Calculations on orthorhombic Na₂PO₂N in Cmc2₁ with r2SCAN meta-GGA yield a mean atoms-in-molecules (AIM) basin volume for Na of 8.7 Å³, a mean atoms-in-molecules (AIM) basin volume for P of 3.1 Å³, a mean atoms-in-molecules (AIM) basin volume for O of 18.4 Å³ and a mean atoms-in-molecules (AIM) basin volume for N of 17.4 Å³.
With r²SCAN+U+rVV10, we obtain for trigonal NiNpCl₆ in P3̄1m a mean atoms-in-molecules (AIM) basin volume for Ni of 10.1 Å³, a mean atoms-in-molecules (AIM) basin volume for Np of 18.5 Å³ and a mean atoms-in-molecules (AIM) basin volume for Cl of 30.5 Å³.
With r2SCAN meta-GGA, we obtain for rhombohedral Cu₂AuIn₄ in R3̄m a mean atoms-in-molecules (AIM) basin volume for Cu of 15.9 Å³, a mean atoms-in-molecules (AIM) basin volume for Au of 25.2 Å³ and a mean atoms-in-molecules (AIM) basin volume for In of 21.8 Å³.
Calculations on monoclinic Ti₈NbBi₂ in C2/m with r2SCAN meta-GGA yield a mean atoms-in-molecules (AIM) basin volume for Ti of 15.3 Å³, a mean atoms-in-molecules (AIM) basin volume for Nb of 22.9 Å³ and a mean atoms-in-molecules (AIM) basin volume for Bi of 30.1 Å³.